First-principles data

When the reaction Hf(NMe2)4 → C8H23HfN4* + H* (by C-H scission; Hf(NMe2)4 = tetrakis(dimethylamido)hafnium) at a full inhibitor layer of iodoethane (bound by EtI → C2H4* + I* + ½ H2; 2.5 per nm²) on bare Ru(0001) (1.57 nm² cell) is calculated with r2SCAN+rVV10, the Bader net atomic charge of the reacting Ru at the saddle point is 0.03 e, the Bader net atomic charge of the reacting C at the saddle point is 0.58 e and the Bader net atomic charge of the reacting H at the saddle point is -0.20 e.